Calculated properties

- fluorinated wurtzite ZnO (10-10) surface with an F coverage of 11.9 nm⁻², ligand transfer F* + Zn(C2H5)2 → C2H5* + ZnF(C2H5), which hands C2H5 to a top Zn atom (originally bonded to 4 F and 1 O), 1.34 nm² cell: rev-vdW-DF2//r2SCAN+rVV10 (remark: r2SCAN+rVV10 missed its lab check on barriers; other bonds change too; the saddle may be that of another motion; the surface is metastable, as it has a lower form) transition-state energy vs. reactants at infinite separation -0.29 eV, reverse activation energy from an intermediate 0.14 eV
- diamond cubic Si (Fd-3m), interstitial Al, charge +2, spin 1/2, about Td symmetry, nucleus: Si with 4 Si at 2.35 to 2.36 Å, 8.18 Å from the atom with the most spin, mean of 12 alike: HSE06 N↑ − N↓ in the atom's Voronoi cell 0.003 electrons
- SiO2/4H-SiC (polar faces, model 3), O atom (bonded to 2 Si at 1.61 Å with an angle of 158°; 5.4 Å into the amorphous SiO2 from the interface at the Si face (0001) of 4H-SiC) in a stack: HSE06 (remark: one small model of the interface) ground-state IAO charge of O -0.92 e
- a-InZnO (In:Zn = 1:1), O atom (neighbours Zn at 1.91 Å (which has 3 O), Zn at 1.95 Å (4 O), In at 2.12 Å (6 O); 2.74 Å from the defect) at interstitial H (charge 0; as H on metal; nearest metals Zn at 1.6 Å, Zn at 1.9 Å, In at 2.4 Å, Zn at 3.1 Å and Zn at 3.2 Å): LAK on r2SCAN geometries (remark: a learned potential made the glass; the structure isn't a minimum in HSE06; this form is never the stable one in HSE06) s contribution to the local spin moment in the PAW sphere 0.003 electrons, p component of the local spin magnetization in the PAW sphere 0.109 electrons
- H-precovered GaN(0001), neutral Sc atom on Ga's site, H on three top atoms in four, 1.05 nm² cell: RPBE//r2SCAN+rVV10 (remark: r2SCAN+rVV10 missed its lab check) segregation energy from the fifth atomic layer to the top atomic layer (a covered site) (negative if favourable) 0.81 eV, segregation energy from the fifth atomic layer to the top atomic layer (a threefold site) (negative if favourable) -0.31 eV, segregation energy, E(atomic layer 3) − E(atomic layer 5) 0.02 eV
- polar o-phase of HfO2 (Pca2₁), clamped to the polar phase's (001) plane at +3% biaxial strain, in its own lowest orientation: r2SCAN+rVV10 volume per cation site 34.32 Å3, mean biaxial stress (tension positive) 9.6 GPa
- dissociation of adsorbed cyclo[C(CH2CH3)(SiH2)CHCHCHCH] into adsorbed EtCp and SiH2 on the Ni/Si-terminated (111) surface of NiSi: harmonic transition-state theory on optB88-vdW//rev-vdW-DF2 (remark: the same calculation in rev-vdW-DF2 missed its lab check on barriers; a lower path, on which other bonds change too, may exist) log10 of the forward rate constant in s⁻¹ at 200 °C 5.3, log10 of the forward rate constant in s⁻¹ at 300 °C 7.0, log10 of the forward rate constant in s⁻¹ at 400 °C 8.1, base-10 logarithm of the per-site reverse rate constant in s⁻¹ at 300 °C and unit coverages -0.9
- aqueous [Y(C6H4O2)(H2O)6]⁺, square antiprismatic, singlet, ligand bound by 2 phenolic O; ligand, in any protonation state: catecholate: B3LYP-D4/C-PCM with 12 explicit outer waters mean bond length from Y to the ligand's phenolic O 2.316 Å, average Y–O distance to the coordinated water molecules 2.442 Å, n_HB donated to outer-shell waters 11, no. of H-bonds accepted from outer H₂O 6
- (2×2) oxygen-covered Ru(0001) surface (¼ ML in threefold hcp sites), reaction aniline → NHPh* + H* (by N-H scission, with the H going to the surface's O), 1.01 nm² cell: optB88-vdW//r2SCAN+rVV10 (remark: not checked against measurements) E(adsorbed products) − E(separated reactants) -0.83 eV
- Mg and Ti co-doped wurtzite GaN (8.33% and 8.33% of cation sites, respectively), (0001) film at +2% biaxial strain, one quasi-random Ga40Mg4Ti4N48 cell, single domain: r2SCAN+rVV10 (remark: not checked against measurements) elastic stiffness constant C11 302 GPa, elastic stiffness constant C12 110 GPa, elastic stiffness constant C13 97 GPa, elastic stiffness constant C33 299 GPa, elastic stiffness constant C44 92 GPa
- undercoordinated Si atom with three Si neighbours near the interface of a La-doped HfO2/SiO2 stack on Si(001), 0.7 Å into the Si from interface 1, the upper (001) face of Si against SiO2: HSE06 (remark: one site in one model; shallow levels aren't counted) preferred charge state for a Fermi level at the Si valence-band edge 1 e, thermodynamically stable charge state for E_F at the Si CBM -1 e
- the aqueous cleavage of the Ge-H bond of Ge(GeH3)F2-H (a cluster model of germanium) by F⁻, 3 further explicit waters, etchant at 1 mol/L, associative path: LC-ωPBE-D3(BJ)/SMD//B3LYP-D4 (remark: this method missed its lab check; no saddle was found, so a constrained structure stands in for it; in ωB97M-V/SMD it lies below a neighboring minimum, so is no barrier from that side) Gibbs free energy change at 25 °C from the separated reactants to transition state 1 (Ge-F bond-forming step) 35.4 kJ mol⁻¹
- a-InGaZnO4, O atom (neighbours Ga at 1.85 Å (which has 4 O), In at 2.15 Å (6 O), In at 2.37 Å (4 O), In at 2.44 Å (4 O); 3.06 Å from the defect) at an O vacancy (charge 0; the missing O was bonded to 2 In and 1 Zn; nearest metals In at 1.7 Å, In at 2.0 Å, Zn at 2.6 Å, Ga at 3.4 Å and Ga at 3.7 Å): r²SCAN (remark: not checked against measurements; a learned potential made the glass; with the core hole its sign may differ) initial-state O 1s binding energy relative to the average for oxygen in the defect-free film -0.39 eV, ΔE_B(O 1s, initial state) with respect to the same site in the defect-free cell -0.51 eV
- bare anatase TiO2(101), ordered monolayer of the sulfonic acid C18H38O3S (R-SO3H → RSO3* + H*, R = octadecyl, H* on a surface anion), 5.17 molecules per nm², 2 per cell: rev-vdW-DF2 (remark: this kind of calculation missed its lab check; such changes were mostly too negative) work function shift ΔΦ on coating (vacuum-level step, excluding band bending) -0.88 eV
- N1 Zr1 (No. 225), fluorine trapped by the nitrogen vacancy: r2SCAN+rVV10 on rescaled r2SCAN geometries (remark: not checked against measurements) log10 of the vacancy-to-host-atom ratio at which half of the fluorine is trapped at 100 °C -40.7, log10 of the vacancy-to-host-atom ratio at which half of the fluorine is trapped at 400 °C -23.0, log10 of the vacancy-to-host-atom ratio at which half of the fluorine is trapped at 800 °C -14.8
- CH3C(CH2)CH2* → TMM* + H* on the Mo(111) surface, tmm: trimethylenemethane: rev-vdW-DF2 length of the breaking C-H bond in the transition state 1.51 Å, magnitude of the TS imaginary frequency with the slab atoms held fixed 899 cm-1, transition-state net Bader charge of the adsorbate -0.92 e, zero-point vibrational energy correction to the forward reaction barrier -0.14 eV
- *CC(O)CC(CF2)O → *CCCC(CF2)O + *O on theta-CuAl2(001) (Al-terminated): harmonic transition-state theory on optB88-vdW//rev-vdW-DF2 (remark: the same calculation in rev-vdW-DF2 missed its lab check on barriers; the surface itself rearranges; only an estimate, as no saddle converged) log10 of the forward rate constant in s⁻¹ at 200 °C 9.2, log10 of the forward rate constant in s⁻¹ at 300 °C 9.9, log10 of the forward rate constant in s⁻¹ at 400 °C 10.4, base-10 logarithm of the per-site reverse rate constant in s⁻¹ at 300 °C and unit coverages -4.8
- He–Ni pair (neutral atoms, isolated), lowest electronic state found, the interaction energy over the bare nuclei's repulsion: scalar-relativistic r2SCAN (remark: not checked against measurements) screening function χ at an internuclear separation of 2 Å 0.000603, screening function χ at an internuclear separation of 2.2 Å 0.000465, screening function χ at an internuclear separation of 2.4 Å 0.000345, screening function χ at an internuclear separation of 2.6 Å 0.000244, screening function χ at an internuclear separation of 2.8 Å 0.000166
- Ag–Sb pair (neutral atoms, isolated), lowest electronic state found, relative to the separate atoms: scalar-relativistic LDA (remark: not checked against measurements) interaction potential at an internuclear distance of 1.4 Å 44.22 eV, interaction potential at an internuclear distance of 1.5 Å 27.49 eV, interaction potential at an internuclear distance of 1.6 Å 16.68 eV, interaction potential at an internuclear distance of 1.8 Å 5.109 eV, interaction potential at an internuclear distance of 2 Å 0.239 eV, interaction potential at an internuclear distance of 2.2 Å -1.699 eV
- O-deficient monoclinic HfO2 (P21/c) with 3.12% of O sites vacant and uncompensated, clamped to the polar phase's (001) plane at 0% biaxial strain, in its own lowest orientation, Hf32O62 cell: r2SCAN+rVV10 effective coordination number of Hf 6.5, d_mean(Hf), bond length 2.124 Å, effective coordination number of O 3.4, d_mean(O), bond length 2.124 Å
- a-InZnO (In:Zn = 5:1), O atom (bonded to 3 In and 1 Zn at 2.05 to 2.16 Å), defect-free, quenched sample 1: HSE06 on r2SCAN geometries (remark: such values missed their lab check; a learned potential made the glass) C_Q (e²qQ/h) of ¹⁷O -1.82 MHz
- NH2NH on the (111) surface of iridium: optB88-vdW//rev-vdW-DF2 (remark: the same calculation in rev-vdW-DF2 missed its lab check) E_f (vs. NH3(g), H2(g)) 0.41 eV
- gaseous MoO2HCl, name: chlorohydridodioxomolybdenum: ωB97M-V without VV10//ωB97X-D3(BJ) μ_tot 1.48 D
- amorphous MoO3 with 4.1 OH per nm² (a model of molybdenum's native oxide), reaction [C6H5N]H* + Hf(NMe2)4 → [C6H5N]Hf(NMe2)3* + HNMe2 (Hf(NMe2)4 = tetrakis(dimethylamido)hafnium) at a full inhibitor layer of aniline (bound by aniline + OH* → C6H6N* + H2O; 2.7 per nm²), less one molecule per cell,, 1.46 nm² cell, gas at 10 Pa: transition-state theory on HSE06-D3(BJ)//r2SCAN+rVV10 (remark: not checked against measurements; a higher saddle may lie on the way; a structure isn't fully relaxed; from a constrained structure, not a true saddle; its electronic state is in doubt; one patch of a glass that a learned potential made; with estimated vibrations) log10 of the surface reaction rate constant relative to the adsorbed state, k in s⁻¹, T = 250 °C 2.2